According to r2SCAN, CaMg2Se3 [P-3m1] has an average electron effective mass of 0.42 m_0.

At the PET-OMAD-S (machine-learned potential) level, Ta3W3Au2 [R32] (superlattice with 1/1 periodicity) shows an enthalpy of formation of 0.10 eV/atom.

According to PBEsol, ordered HfTiTe1.5Se1.5 [P-1] (superlattice with 2/2 periodicity) has a mean nearest-neighbour (NN) distance of selenium for a coordination number of 3 of 2.597 angstrom.

At the PET-OMat-S (machine-learned potential) level, TaNi2Pd [Pmmn] shows an enthalpy of formation of -0.35 eV/atom.

At the PBEsol level, ordered HfV2As0.5P0.5 [Amm2] (superlattice with 1/1 periodicity) shows an enthalpy of formation of -0.69 eV/atom.

At the MACE-MPA-0 (machine-learned potential) level, HfFeIr2Co2Al2 [P-4m2] shows a volume of 13.9 Å³ per atom.

According to PET-OMat-S (machine-learned potential), ScGaGeTe [P2/m] (superlattice with 1/1 periodicity) has a G_Hill of 18.10 GPa, a Young's modulus (Voigt–Reuss–Hill average) of 48.72 GPa, a Poisson's ratio (Voigt–Reuss–Hill average) of 0.346, a polycrystalline longitudinal elastic wave velocity v_l of 3.731 km s⁻¹, a v_t (polycrystal) of 1.811 km s⁻¹ and a Debye temperature from elastic constants of 210.9 K.

According to EAM (force field), TaNiPt [Amm2] (1 + 1 superlattice) has a G_Hill of 37.23 GPa, a Young's modulus (Voigt–Reuss–Hill average) of 104.2 GPa, a highest Gamma-point phonon wavenumber of the calculated cell of 221.0 cm-1, a Poisson's ratio (Voigt–Reuss–Hill average) of 0.399, a polycrystalline longitudinal elastic wave velocity v_l of 3.628 km s⁻¹ and a v_t (polycrystal) of 1.485 km s⁻¹.

According to TM, ordered W0.5Mo0.5Rh [P4/mmm] has a calculated band-gap energy of 0.00 eV.

At the MS2 level, Ag2SnP2 [P-3m1] shows a calculated band-gap energy of 0.00 eV.

According to PBEsol, Ni2Cu [P-3m1] has a volume of 10.7 Å³ per atom.

According to PBEsol, La2AlFeO6 [R-3m] (superlattice with 2/2 periodicity) has a density of 6.939 g/cm³, a ⟨d_NN⟩ of 2.041 angstrom, an a-axis length of 5.365 angstrom, a length of lattice vector c of 26.30 angstrom, a mean nearest-neighbour (NN) distance of aluminum for a coordination number of 6 of 1.878 angstrom and a mean nearest-neighbour (NN) distance of iron for a coordination number of 6 of 1.916 angstrom.

At the PBEsol level, ordered HfFeIrAl0.5Ga0.5 [P-4m2] (superlattice with 2/2 periodicity) shows a volume of 14.3 Å³ per atom.

According to PET-OMat-S (machine-learned potential), MoPt2-type VNi2 has an enthalpy of formation of -0.23 eV/atom.

At the r2SCAN level, Cu2AuGaSe4 [I-42m] shows an enthalpy of formation of -0.31 eV/atom.

According to r2SCAN, Ta4Nb2Mo3W3 [R-3m] (2 + 2 superlattice) has a volume of 17.5 Å³ per atom.

According to r2SCAN+rVV10, ordered Sn0.5Ge0.5S0.25Se0.75 [Pm] (superlattice with 2/2 periodicity) has a m_h* (harmonic average over directions) of 0.570 m_0.

According to HSE06+D3(BJ), CuAuS2F2 [P2/c] (2 + 2 superlattice) (remark: doubtful: it relaxed to a cell whose proportions differ from the given one's by over 8%) has an enthalpy of formation of -0.54 eV/atom.

According to PBEsol, AlGaS2Te [Imm2] (superlattice with 1/1 periodicity) has an average electron effective mass of 0.34 m_0.

At the rVV10 level, Zr2TiSnS2Se6 [Cm] (2 + 2 superlattice) shows an enthalpy of formation of -1.04 eV/atom.

At the PET-MAD-S 1.6 (machine-learned potential) level, Ba2HFI2 [P-4m2] (1 + 1 superlattice) shows a K_0 of 28 GPa.

At the LAK level, YLu [P-3m1] (2 + 2 superlattice) shows a density of states within about 0.4 eV of the Fermi energy of 1.517 states/eV per atom.

At the AM05 level, La2Rh4Si4ON [P4/mmm] (superlattice with 1/1 periodicity) shows a density of states within about 0.4 eV of the Fermi energy of 0.402 states/eV per atom.

At the HSE06 level, ordered Mg0.5Cd0.5Y3Al2 [P4/mmm] (superlattice with 1/1 periodicity) shows an enthalpy of formation of -0.43 eV/atom.

At the r2SCAN level, Ti2AlInN [P2/m] (superlattice with 1/1 periodicity) shows a mean nearest-neighbour (NN) distance of indium for a coordination number of 10 of 2.969 angstrom and a mean nearest-neighbour (NN) distance of aluminum for a coordination number of 10 of 2.965 angstrom.

At the TPSS level, CsAlAsH [P3m1] shows a volume of 25.0 Å³ per atom.

At the rVV10 level, Bi4TeSeS [R-3m] (superlattice with 2/2 periodicity) shows an enthalpy of formation of -0.27 eV/atom.

According to HSE06, WRu2In [Fm-3m] has a density of states within about 0.4 eV of the Fermi energy of 1.037 states/eV per atom.

At the PBEsol level, BaC2 [C2/m] shows an enthalpy of formation of 0.13 eV/atom. Experimentally, BaC2 (I4/mmm) has a formation enthalpy of -74.9 kJ/mol (298.15 K).

At the PBEsol level, BaAgS2 [Cmcm] shows an enthalpy of formation of -1.08 eV/atom.

At the TASK level, Cu2AuGaS4 [I-42m] shows a density of states within about 0.4 eV of the Fermi energy of 0.562 states/eV per atom.

According to HSE06, SrZnIn2Pb [I4mm] has a calculated band-gap energy of 0.00 eV.